DFT results

Calculations on electrons in ZnIn2Te2S2 (space group P1, No. 1) with HSE06 + SOC yield a Seebeck coefficient at 900 K (doping 1e+18 per cm³) of -435 μV/K, a Seebeck coefficient at 900 K (doping 1e+19 per cm³) of -247 μV/K and a Seebeck coefficient at 900 K (doping 1e+20 per cm³) of -128 μV/K. With HSE06 + SOC, we obtain for holes in Sn3TeS8 (space group R-3m, No. 166) a Seebeck coefficient at 900 K (doping 1e+18 per cm³) of 359 μV/K, a Seebeck coefficient at 900 K (doping 1e+19 per cm³) of 522 μV/K, a Seebeck coefficient at 900 K (doping 1e+20 per cm³) of 330 μV/K and a Seebeck coefficient at 900 K (doping 1e+21 per cm³) of 130 μV/K. With HSE06 + SOC, we obtain for holes in NbSiSb (space group P4/nmm, No. 129) a Seebeck coefficient at 900 K (doping 1e+18 per cm³) of -13 μV/K, a Seebeck coefficient at 900 K (doping 1e+19 per cm³) of -12 μV/K, a Seebeck coefficient at 900 K (doping 1e+20 per cm³) of -12 μV/K and a Seebeck coefficient at 900 K (doping 1e+21 per cm³) of 0 μV/K. Calculations on electrons in ordered In0.5Al0.5N (space group I-42d, No. 122) with r²SCAN + SOC yield a Seebeck coefficient at 900 K (doping 1e+18 per cm³) of -438 μV/K, a Seebeck coefficient at 900 K (doping 1e+19 per cm³) of -246 μV/K and a Seebeck coefficient at 900 K (doping 1e+20 per cm³) of -93 μV/K. Calculations on holes in SrGeO3 (space group C2/c, No. 15) with r²SCAN + SOC yield a Seebeck coefficient at 900 K (doping 1e+18 per cm³) of 809 μV/K, a Seebeck coefficient at 900 K (doping 1e+19 per cm³) of 611 μV/K, a Seebeck coefficient at 900 K (doping 1e+20 per cm³) of 412 μV/K and a Seebeck coefficient at 900 K (doping 1e+21 per cm³) of 214 μV/K. Calculations on electrons in Ba4Zr3S10 (space group I4/mmm) with HSE06 + SOC yield a Seebeck coefficient at 900 K (doping 1e+18 per cm³) of -543 μV/K, a Seebeck coefficient at 900 K (doping 1e+19 per cm³) of -349 μV/K and a Seebeck coefficient at 900 K (doping 1e+20 per cm³) of -160 μV/K. Calculations on holes in MgIn2SnO6 (space group R3, No. 146) with r²SCAN + SOC yield a Seebeck coefficient at 900 K (doping 1e+18 per cm³) of 865 μV/K, a Seebeck coefficient at 900 K (doping 1e+19 per cm³) of 666 μV/K, a Seebeck coefficient at 900 K (doping 1e+20 per cm³) of 468 μV/K and a Seebeck coefficient at 900 K (doping 1e+21 per cm³) of 270 μV/K. Calculations on holes in SrWON2 (space group P1, No. 1) with HSE06 + SOC yield a Seebeck coefficient at 900 K (doping 1e+18 per cm³) of 710 μV/K, a Seebeck coefficient at 900 K (doping 1e+19 per cm³) of 515 μV/K, a Seebeck coefficient at 900 K (doping 1e+20 per cm³) of 318 μV/K and a Seebeck coefficient at 900 K (doping 1e+21 per cm³) of 131 μV/K. With r²SCAN + SOC, we obtain for holes in Cu2CdIn2Se5 (space group Cm, No. 8) (remark: The undoped crystal's own electrons and holes change the coefficient by 10 μV/K or more up to 10¹⁹ per cm³ at 300 K, up to 10²⁰ at 600 K and up to 10²⁰ at 900 K, and the second set's often at heavier doping and lower temperature too. Those values, of which some even have their sign reversed, hang on the gap, and on giving electrons and holes the same relaxation time. r2SCAN can close a real gap. HSE06 gives these bands a gap of 0.58 eV) a Seebeck coefficient at 900 K (doping 1e+18 per cm³) of -54 μV/K, a Seebeck coefficient at 900 K (doping 1e+19 per cm³) of -32 μV/K, a Seebeck coefficient at 900 K (doping 1e+20 per cm³) of 132 μV/K and a Seebeck coefficient at 900 K (doping 1e+21 per cm³) of 116 μV/K. With r²SCAN + SOC, we obtain for electrons in Ag2SnTeS2 (space group Imm2, No. 44) (remark: The undoped crystal's own electrons and holes change the coefficient by 10 μV/K or more up to 10¹⁸ per cm³ at 600 K and up to 10¹⁹ at 900 K, and the second set's often at heavier doping and lower temperature too. Those values hang on the gap, and on giving electrons and holes the same relaxation time. r2SCAN usually makes a gap too narrow. HSE06 gives these bands a gap of 0.94 eV) a Seebeck coefficient at 900 K (doping 1e+18 per cm³) of -162 μV/K, a Seebeck coefficient at 900 K (doping 1e+19 per cm³) of -201 μV/K and a Seebeck coefficient at 900 K (doping 1e+20 per cm³) of -140 μV/K. Calculations on electrons in BiTaO4 (space group I41/a, No. 88) with HSE06 + SOC yield a Seebeck coefficient at 900 K (doping 1e+18 per cm³) of -842 μV/K, a Seebeck coefficient at 900 K (doping 1e+19 per cm³) of -643 μV/K, a Seebeck coefficient at 900 K (doping 1e+20 per cm³) of -445 μV/K and a Seebeck coefficient at 900 K (doping 1e+21 per cm³) of -246 μV/K. Calculations on electrons in Mg2OSe (space group Pmmn, No. 59) with r²SCAN + SOC yield a Seebeck coefficient at 900 K (doping 1e+18 per cm³) of -557 μV/K, a Seebeck coefficient at 900 K (doping 1e+19 per cm³) of -364 μV/K, a Seebeck coefficient at 900 K (doping 1e+20 per cm³) of -202 μV/K and a Seebeck coefficient at 900 K (doping 1e+21 per cm³) of -91 μV/K. With r²SCAN + SOC, we obtain for electrons in GaO (space group P41212, No. 92) a Seebeck coefficient at 900 K (doping 1e+18 per cm³) of -766 μV/K, a Seebeck coefficient at 900 K (doping 1e+19 per cm³) of -568 μV/K, a Seebeck coefficient at 900 K (doping 1e+20 per cm³) of -371 μV/K and a Seebeck coefficient at 900 K (doping 1e+21 per cm³) of -185 μV/K. With HSE06 + SOC, we obtain for electrons in Fe2P-type Pt2Ge a Seebeck coefficient at 900 K (doping 1e+18 per cm³) of 8 μV/K, a Seebeck coefficient at 900 K (doping 1e+19 per cm³) of 8 μV/K, a Seebeck coefficient at 900 K (doping 1e+20 per cm³) of 8 μV/K and a Seebeck coefficient at 900 K (doping 1e+21 per cm³) of 9 μV/K. With r²SCAN + SOC, we obtain for holes in Mg3CrN4 (space group Pmn21, No. 31) a Seebeck coefficient at 900 K (doping 1e+18 per cm³) of 829 μV/K, a Seebeck coefficient at 900 K (doping 1e+19 per cm³) of 631 μV/K, a Seebeck coefficient at 900 K (doping 1e+20 per cm³) of 433 μV/K and a Seebeck coefficient at 900 K (doping 1e+21 per cm³) of 241 μV/K. Calculations on electrons in Sr6P3N (space group R-3) with r²SCAN + SOC yield a Seebeck coefficient at 900 K (doping 1e+18 per cm³) of -472 μV/K, a Seebeck coefficient at 900 K (doping 1e+19 per cm³) of -279 μV/K and a Seebeck coefficient at 900 K (doping 1e+20 per cm³) of -113 μV/K. With r²SCAN + SOC, we obtain for holes in Cd2P3Cl (space group C2/c, No. 15) a Seebeck coefficient at 900 K (doping 1e+18 per cm³) of 659 μV/K, a Seebeck coefficient at 900 K (doping 1e+19 per cm³) of 461 μV/K, a Seebeck coefficient at 900 K (doping 1e+20 per cm³) of 270 μV/K and a Seebeck coefficient at 900 K (doping 1e+21 per cm³) of 112 μV/K. With HSE06 + SOC, we obtain for holes in PbUO4 (space group Pbcm, No. 57) a Seebeck coefficient at 900 K (doping 1e+18 per cm³) of 624 μV/K, a Seebeck coefficient at 900 K (doping 1e+19 per cm³) of 426 μV/K, a Seebeck coefficient at 900 K (doping 1e+20 per cm³) of 233 μV/K and a Seebeck coefficient at 900 K (doping 1e+21 per cm³) of 73 μV/K. With HSE06 + SOC, we obtain for holes in MgHfPd2Bi2 (space group I-42d, No. 122) a Seebeck coefficient at 900 K (doping 1e+18 per cm³) of 24 μV/K, a Seebeck coefficient at 900 K (doping 1e+19 per cm³) of 34 μV/K, a Seebeck coefficient at 900 K (doping 1e+20 per cm³) of 101 μV/K and a Seebeck coefficient at 900 K (doping 1e+21 per cm³) of 80 μV/K. With HSE06 + SOC, we obtain for electrons in ordered Sr0.2Ca0.8O (space group C2/m, No. 12) a Seebeck coefficient at 900 K (doping 1e+18 per cm³) of -667 μV/K, a Seebeck coefficient at 900 K (doping 1e+19 per cm³) of -469 μV/K, a Seebeck coefficient at 900 K (doping 1e+20 per cm³) of -274 μV/K and a Seebeck coefficient at 900 K (doping 1e+21 per cm³) of -105 μV/K. With r²SCAN + SOC, we obtain for electrons in NbVO5 (space group P4/nmm) a Seebeck coefficient at 900 K (doping 1e+18 per cm³) of -707 μV/K, a Seebeck coefficient at 900 K (doping 1e+19 per cm³) of -508 μV/K, a Seebeck coefficient at 900 K (doping 1e+20 per cm³) of -311 μV/K and a Seebeck coefficient at 900 K (doping 1e+21 per cm³) of -120 μV/K. Calculations on holes in rocksalt GeTe with r²SCAN + SOC (remark: The undoped crystal's own electrons and holes change the coefficient by 10 μV/K or more up to 10¹⁸ per cm³ at 300 K, up to 10¹⁹ at 600 K and up to 10²⁰ at 900 K, and the second set's often at heavier doping and lower temperature too. Those values hang on the gap, and on giving electrons and holes the same relaxation time. r2SCAN can close a real gap. HSE06 gives these bands a gap of 0.29 eV) yield a Seebeck coefficient at 900 K (doping 1e+18 per cm³) of 43 μV/K, a Seebeck coefficient at 900 K (doping 1e+19 per cm³) of 64 μV/K, a Seebeck coefficient at 900 K (doping 1e+20 per cm³) of 174 μV/K and a Seebeck coefficient at 900 K (doping 1e+21 per cm³) of 109 μV/K. Calculations on holes in K2ZrSi3O9 (space group P63/m) with HSE06 + SOC (remark: The holes are so heavy that they may hop rather than move in bands, which the calculation assumes) yield a Seebeck coefficient at 900 K (doping 1e+18 per cm³) of 863 μV/K, a Seebeck coefficient at 900 K (doping 1e+19 per cm³) of 665 μV/K, a Seebeck coefficient at 900 K (doping 1e+20 per cm³) of 467 μV/K and a Seebeck coefficient at 900 K (doping 1e+21 per cm³) of 269 μV/K. Calculations on holes in MgZnPtO4 (space group Imma, No. 74) with r²SCAN + SOC yield a Seebeck coefficient at 900 K (doping 1e+18 per cm³) of 723 μV/K, a Seebeck coefficient at 900 K (doping 1e+19 per cm³) of 528 μV/K, a Seebeck coefficient at 900 K (doping 1e+20 per cm³) of 331 μV/K and a Seebeck coefficient at 900 K (doping 1e+21 per cm³) of 148 μV/K. With HSE06 + SOC, we obtain for electrons in MgCdS2 (space group Cm) a Seebeck coefficient at 900 K (doping 1e+18 per cm³) of -454 μV/K, a Seebeck coefficient at 900 K (doping 1e+19 per cm³) of -260 μV/K and a Seebeck coefficient at 900 K (doping 1e+20 per cm³) of -100 μV/K. With r²SCAN + SOC, we obtain for holes in PdSnSe4 (space group C2/m, No. 12) (remark: The undoped crystal's own electrons and holes change the coefficient by 10 μV/K or more up to 10¹⁹ per cm³ at 300 K, up to 10¹⁹ at 600 K and up to 10²⁰ at 900 K, and the second set's often at heavier doping and lower temperature too. Those values, of which some even have their sign reversed, hang on the gap, and on giving electrons and holes the same relaxation time. r2SCAN usually makes a gap too narrow. HSE06 gives these bands a gap of 0.32 eV) a Seebeck coefficient at 900 K (doping 1e+18 per cm³) of -13 μV/K, a Seebeck coefficient at 900 K (doping 1e+19 per cm³) of 2 μV/K, a Seebeck coefficient at 900 K (doping 1e+20 per cm³) of 91 μV/K and a Seebeck coefficient at 900 K (doping 1e+21 per cm³) of 70 μV/K. Calculations on holes in CaSO4 (space group P6222) with HSE06 + SOC yield a Seebeck coefficient at 900 K (doping 1e+18 per cm³) of 806 μV/K, a Seebeck coefficient at 900 K (doping 1e+19 per cm³) of 608 μV/K, a Seebeck coefficient at 900 K (doping 1e+20 per cm³) of 410 μV/K and a Seebeck coefficient at 900 K (doping 1e+21 per cm³) of 216 μV/K. With r²SCAN + SOC, we obtain for electrons in AuInGeS3 (space group Cmcm, No. 63) (remark: The undoped crystal's own electrons and holes change the coefficient by 10 μV/K or more up to 10¹⁸ per cm³ at 900 K, and the second set's often at heavier doping and lower temperature too. Those values hang on the gap, and on giving electrons and holes the same relaxation time. r2SCAN usually makes a gap too narrow. HSE06 gives these bands a gap of 1.23 eV) a Seebeck coefficient at 900 K (doping 1e+18 per cm³) of -527 μV/K, a Seebeck coefficient at 900 K (doping 1e+19 per cm³) of -396 μV/K, a Seebeck coefficient at 900 K (doping 1e+20 per cm³) of -224 μV/K and a Seebeck coefficient at 900 K (doping 1e+21 per cm³) of -117 μV/K. Calculations on holes in Pb3GeO5 (space group P21, No. 4) with HSE06 + SOC yield a Seebeck coefficient at 900 K (doping 1e+18 per cm³) of 737 μV/K, a Seebeck coefficient at 900 K (doping 1e+19 per cm³) of 538 μV/K, a Seebeck coefficient at 900 K (doping 1e+20 per cm³) of 342 μV/K and a Seebeck coefficient at 900 K (doping 1e+21 per cm³) of 158 μV/K. With HSE06 + SOC, we obtain for holes in CsCl-type SrO a Seebeck coefficient at 900 K (doping 1e+18 per cm³) of 844 μV/K, a Seebeck coefficient at 900 K (doping 1e+19 per cm³) of 645 μV/K, a Seebeck coefficient at 900 K (doping 1e+20 per cm³) of 448 μV/K and a Seebeck coefficient at 900 K (doping 1e+21 per cm³) of 260 μV/K. Calculations on holes in LaYO3 (space group P21/m) with r²SCAN + SOC yield a Seebeck coefficient at 900 K (doping 1e+18 per cm³) of 831 μV/K, a Seebeck coefficient at 900 K (doping 1e+19 per cm³) of 632 μV/K, a Seebeck coefficient at 900 K (doping 1e+20 per cm³) of 434 μV/K and a Seebeck coefficient at 900 K (doping 1e+21 per cm³) of 236 μV/K. Calculations on holes in RhIn3 (space group P42/mnm, No. 136) with r²SCAN + SOC (remark: The undoped crystal's own electrons and holes change the coefficient by 10 μV/K or more up to 10²¹ per cm³ at 300 K, up to 10²¹ at 600 K and up to 10²¹ at 900 K, and the second set's often at heavier doping and lower temperature too. Those values, of which some even have their sign reversed, hang on the overlap, and on giving electrons and holes the same relaxation time. HSE06 gives these bands no gap) yield a Seebeck coefficient at 900 K (doping 1e+18 per cm³) of -16 μV/K, a Seebeck coefficient at 900 K (doping 1e+19 per cm³) of -16 μV/K, a Seebeck coefficient at 900 K (doping 1e+20 per cm³) of -16 μV/K and a Seebeck coefficient at 900 K (doping 1e+21 per cm³) of -22 μV/K.